formula, system, method, remark, thermodynamic charge-state transition energy (+2/+1) from the valence band top of SnO [eV]
oxygen vacancy (V_O) close to the interface of SnO(001) with amorphous Al2O3, "in SnO, 7.6 Å from interface 2, bonded to 4 Sn atoms", HISS, one site in one model; one charge is only metastable; not converged with the cell's size; the same calculation in HSE06 missed its lab check, -0.26